transition-state theory on r²SCAN+rVV10 gives bis(tert-butylimido)bis(dimethylamido)molybdenum adsorbed on a full inhibitor layer of acetylacetone (enol) (bound by Hacac → C5H7O2* + ½ H2; 3.3 per nm²), less one molecule per cell, on bare Mo(110) surface (surface cell area 1.54 nm², p = 10 Pa) (remark: not checked against measurements; with estimated vibrations) a log10(equilibrium coverage) of the molecularly adsorbed species at 250 °C, as a fraction of sites and with reactions neglected of -7.4. HSE06 on r²SCAN geometries gives an O atom (bonded to 4 Zn; 3.02 Å from the defect) at an O vacancy (charge 0; the missing O was bonded to 1 In and 4 Zn; nearest metals Zn at 1.7 Å, Zn at 1.7 Å, In at 2.3 Å, Zn at 2.3 Å and Zn at 2.4 Å) in amorphous In-Zn oxide (In:Zn = 1:5) (remark: such values missed their lab check; a learned potential made the glass; it may ionize in a larger cell) a ¹⁷O quadrupole coupling C_Q (eQV_zz/h) of 3.25 MHz. r²SCAN + harmonic transition-state theory gives Cl migration by the interstitial mechanism in ZrN (space group Fm-3m) (at rest Cl takes a site of N and pushes that atom out) (remark: not checked against measurements; the small cell strains the interstitial, raising its energy; the small cell strains the saddle, raising its energy; most of the impurity would be trapped at vacancies, so a measured diffusivity would be lower) a log10 of the diffusion coefficient in m²/s at 100 °C of -37.0, a log10 of the diffusion coefficient in m²/s at 400 °C of -23.7, a log10 of the diffusion coefficient in m²/s at 800 °C of -17.5, an activation energy for diffusion from the Arrhenius slope at 400 °C of 2.21 eV and a log₁₀ of the diffusivity prefactor in m²/s at 400 °C of -7.1. transition-state theory on optB88-vdW//r²SCAN+rVV10 predicts that bis(ethylcyclopentadienyl)ruthenium adsorbed on a full inhibitor layer of ethanol (bound by EtOH → C2H5O* + ½ H2; 6.7 per nm²) on bare W(110) surface (1.48 nm² surface unit cell) (remark: not checked against measurements; with estimated vibrations) has an E_a(molecular desorption, 250 °C) in the Arrhenius rate law of 0.72 eV, a log10 of the first-order rate constant for molecular desorption in s⁻¹ at 150 °C of 9.7, a log10 of the first-order rate constant for molecular desorption in s⁻¹ at 250 °C of 11.3 and a log10 of the first-order rate constant for molecular desorption in s⁻¹ at 350 °C of 12.4. PBE0-D3(BJ)//ωB97X-D3(BJ) gives the gas-phase dissociative electron attachment e⁻ + Rh(CNMe) → Rh⁻ + CNMe (CNMe: methyl isocyanide) (remark: not checked against measurements; an atom's spin-orbit lowering may be too small) a thermodynamic threshold energy at 0 K of 1.23 eV. B3LYP-D4/C-PCM predicts that the second transition state in the aqueous cleavage of the Si-O bond of SiF3-OSO2OH (a cluster model of SiO2 in sulfuric acid) by H3PO4 (3 further explicit waters, etchant at 1 mol/L, associative path; at this point: Si-O forms) has a Si–O(leaving group) distance of 1.806 Å, a magnitude of the imaginary frequency ν‡ of 45 cm-1, a r(Si–O, forming) of 3.091 Å and a bond angle between the attacking and departing groups of 89 deg. DFT (PBEsol) predicts that wurtzite GaN with Sc on 8.33% of the cation sites ((0001) film at 0% biaxial strain, one quasi-random Ga44Sc4N48 cell, single domain) (remark: the same calculation in r2SCAN+rVV10 missed its lab check) has a substrate-clamped piezoelectric constant d33,f in the out-of-plane direction of 2.83 pm/V. r²SCAN+rVV10 gives Pca2_1 ZrO2:Ca with 3.12% Ca on the cation sublattice and 1.56% compensating plus 1.56% uncompensated V_O on the O sublattice (unstressed, a single quasi-random Zr31CaO62 supercell, uniform P reversal in which polar and spacer layers trade places) (remark: not checked against measurements) a polarisation switching barrier of 38.2 meV per formula unit, a total energy change on polarization reversal with the dopant configuration frozen of 18.4 meV per formula unit and a spontaneous polarization P_s (half the switched charge along c) of 52.7 μC/cm2.